DFT results

At the r2SCAN meta-GGA level, Zr$_{2}$Sb (space group I4/mmm, No. 139) shows a maximum phonon frequency of 263 cm⁻¹, an arithmetic mean of the phonon frequencies of 149 cm⁻¹, a first-moment Debye temperature of 286 K, a widest gap in the phonon density of states of 0 cm⁻¹, a vibrational zero-point energy of 27.7 meV per atom and a specific heat at constant volume at 298 K of 0.235 J/(g K).
At the r2SCAN meta-GGA level, Ba$_{3}$Al$_{4}$O$_{9}$ (space group P-1, No. 2) shows a maximum phonon frequency of 890 cm⁻¹, a highest LO phonon frequency at Γ of 890 cm⁻¹, an arithmetic mean of the phonon frequencies of 388 cm⁻¹, a first-moment Debye temperature of 745 K, a widest gap in the phonon density of states of 35 cm⁻¹ and a vibrational zero-point energy of 72.2 meV per atom.